r²SCAN predicts that a Zn atom (bonded to 4 O; to 5 O without the defect; 2.34 Å from the defect) at an O vacancy holding one H (charge +1; as H on metal; the missing O was bonded to 3 In and 1 Zn; nearest metals In at 2.0 Å, Zn at 2.3 Å, In at 2.4 Å, In at 2.5 Å and Zn at 2.8 Å) in amorphous InGaZnO_x (In/Ga/Zn molar ratio 2/1/3) (remark: not checked against measurements; a learned potential made the glass; without the cell's charged background, about 0.2 eV higher per unit of positive charge; with the core hole its sign may differ) has a ΔEB(Zn 1s, initial state) with respect to the pristine-film Zn average of 0.25 eV and an initial-state ΔBE(Zn 1s) vs. the same atom without the defect of 0.46 eV.
BEEF-vdW on rev-vdW-DF2 geometries predicts that an ordered monolayer of the alcohol C4H10O (R-OH → RO* + H*, R = butyl, H* on a surface anion) on unmodified MgO (100) surface (surface density 4.55 molecules per nm², 2 in each cell) (remark: this kind of calculation missed its lab check; such changes were mostly too negative; protons moved, so the layer isn't quite the equation's product) has a work function shift relative to the uncoated surface, from the vacuum potential step in the absence of band bending of 0.11 eV.
HSE gives Ce on Ta's site in Aurivillius-phase SrBi2Ta2O9 (space group Cmc21) a nearest-neighbour Ce–O distance, charge state +1 of 2.11 Å, a displacement of Ce from the lattice site in charge state +1 of 0.24 Å, a nearest-neighbour Ce–O distance, charge state -1 of 2.09 Å and a displacement of Ce from the lattice site in charge state -1 of 0.13 Å.
rev-vdW-DF2 predicts that an ordered monolayer of the phosphonic acid C12H11O3P (R-PO(OH)2 → RPO3H* + H*, R = biphenyl-4-yl, H* on a surface anion) on clean rutile TiO2(110) slab (surface density 3.49 molecules per nm², 2 in each cell) (remark: not checked against measurements; sensitive to the slab's thickness; protons moved, so the layer isn't quite the equation's product) has a ΔE_rxn per molecule (vs uncoated surface + gas, negative if favourable) of -2.98 eV and an areal reaction energy ΔE/A (uncoated surface and gas as reference, ΔE < 0 favorable) of -10.4 eV/nm².
rev-vdW-DF2//r2SCAN+rVV10 gives the etch step (*Ge)2GeF2 + HF(g) + HF(g) → (*Ge)GeF3 + *GeH + HF(g) (HF breaking the Ge-Ge back bond, with a second HF as the proton's relay; once the site has reacted with 1 HF) on H-covered Ge(111) with one adatom bound to each topmost Ge (1.25 nm² slab model) (remark: not checked against measurements) an E(slab with both reactants co-adsorbed) − E(slab) − ΣE(isolated molecules) of -0.90 eV, a reaction energy ΔEr (free reactants → free products) of 0.01 eV, a reaction energy before product desorption (relative to isolated reactants) of -0.30 eV and an E_des of the gaseous product of 0.31 eV.
GGA-PBEsol predicts that S replacing Ru at the 1/3⟨11-20⟩(0001) edge dislocation in Ru (space group P6_3/mmc) (b = 1/3⟨11-20⟩, line direction ⟨1-100⟩, slip plane (0001), one defect per 9.3 Å of dislocation line) has a dNN(S) at the dislocation core of 2.26 Å, a Löwdin Q(S), core site of 0.08 e, a distance r from the core center, most stable site of 2.0 Å and an excess Voronoi volume of its most stable site in the clean dislocation core of 8.9 %.
HSE predicts that O_i point defect near the interface of a-Al2O3 on a-InGaZn4O7 (z = 0.1 Å into a-Al2O3 (z = 0 at interface 1), nearest bonded atoms 2 O at q = +2, 2 Al and 3 Zn at q = -2) (remark: one site in one model; a metastable level; not converged with the cell's size; its depth differs with its charge; this method missed its lab check) has an ε(+2/+1) − E_VBM, a-InGaZn4O7 of 1.54 eV, a CTL (+2/+1) depth below the a-InGaZn4O7 CBM of 0.94 eV, an ε(+2/+1) − E_VBM, a-Al2O3 of 1.40 eV and a CTL (+2/+1) depth below the a-Al2O3 CBM of 4.04 eV.
r2SCAN-D4/SMD//B3LYP-D4 gives H3PO4 attack on a Si(OH)3-OSi(OH)3 cluster representing SiO2 with Si–O bond rupture in aqueous medium (extra explicit waters: 2, etchant: 1 M, mechanism: associative) (remark: this method missed its lab check) a ΔG of the product complex vs. separated reactants (25 °C) of 7.0 kJ mol⁻¹.
GGA-PBEsol predicts that KTaO3 (perovskite) ((110) film at 0% biaxial strain, space group Pm-3m) (remark: not checked against measurements) has a lowest non-acoustic phonon frequency at the gamma point (20-atom cell, LO-TO splitting omitted) of 56 cm⁻¹ and a highest Γ-point optical phonon frequency (20-atom cell, without LO-TO splitting) of 920 cm⁻¹.
r2SCAN with HSE06 band edges gives Nb substituting for La in bixbyite La2O3 (24d Wyckoff site with 6 oxygen neighbors, average site–O distance 2.45 Å) (remark: a charge may not be stable) a lowest thermodynamically stable charge state of -2 e.
PBE0-D3(BJ)/SMD//B3LYP-D4 gives the aqueous cleavage of the Si-O bond of Si(OH)2F-OH by water (helped by H3PO4) (3 further explicit waters, etchant at 1 mol/L, associative path) (remark: this method missed its lab check; the change with temperature is unreliable) a log10 of the Eyring rate constant per bond (s⁻¹) at 80 °C and 1 M etchant of 3.4 and a log10 of the Eyring rate constant per bond (s⁻¹) at 160 °C and 1 M etchant of 3.0.
RPBE on r2SCAN geometries gives W-site Li in amorphous WSi2 (site average) (remark: not checked against measurements; a learned potential made the glass; some hops don't start from their lowest state; sites were chosen for an easy hop of the host's atom) an E_bind to an adjacent W vacancy (> 0 for attraction) of 0.14 eV, a migration energy for exchange with a neighbouring W vacancy of 0.63 eV and a vacancy-mechanism activation energy referenced to W self-diffusion, ΔEm − Eb with Eb positive for attraction of -1.96 eV.